Calculated properties

An O atom (neighbours Ga at 1.92 Å (which has 3 O), Zn at 1.99 Å (4 O), Zn at 2.13 Å (4 O), In at 2.25 Å (4 O); 2.93 Å from the defect) at an O vacancy holding one H (charge 0; as H on metal; the missing O was bonded to 2 In and 1 Ga; nearest metals Ga at 1.7 Å, In at 2.6 Å, Ga at 2.9 Å, Zn at 3.2 Å and Ga at 3.5 Å) in underdense amorphous InGaZnO₄ of density 5.53 g/cm³ was studied in LAK on r2SCAN geometries (remark: not checked against measurements; a learned potential made the glass; it may ionize in a larger cell; this form is never the stable one in HSE06), where its Fermi contact coupling A_iso of ¹⁷O equals -110 MHz, its oxygen-17 principal hyperfine parameter A of smallest magnitude equals -100 MHz, its principal ¹⁷O hyperfine coupling constant of intermediate magnitude equals -100 MHz and its largest-magnitude ¹⁷O A-tensor principal component equals -131 MHz.